First-principles data

1. bixbyite In2O3, Ge_In-Mg_In associate, charge +1, spin 1/2, on the In site with 6 O at a mean 2.18 Å and the In site with 6 O at a mean 2.19 Å, about C1 symmetry, nucleus: In with 6 O at 2.16 to 2.32 Å, 2.32 Å from the atom with the most spin: PBEsol on HSE06 geometries (remark: a lower, rearranged state exists) ¹¹⁵In nuclear quadrupole coupling constant 158 MHz, N↑ − N↓ in the atom's Voronoi cell -0.004 electrons
2. InGaZnO4 (space group P2/m, #10), Hf_In-Zn_Ga associate, Ga and Zn ordered in rows, charge +1, spin 1/2, on the In site with 6 O at a mean 2.19 Å, about Cs symmetry, nucleus: In with 6 O at 2.15 to 2.25 Å, 3.14 Å from the atom with the most spin: PBEsol on HSE06 geometries (remark: not a gapped ground state in this method) ¹¹⁵In nuclear quadrupole coupling constant 181 MHz, N↑ − N↓ in the atom's Voronoi cell -0.001 electrons